Calculated properties

Compound; Symmetry; Functional; ΔEg (DFT, original structure → fluorite) [eV]; Relative volume change ΔV/V₀ on going to the fluorite phase [%]
rutile CrO2; P42/mnm; the relaxation of a second structure type (r2SCAN); 0.67; -9.7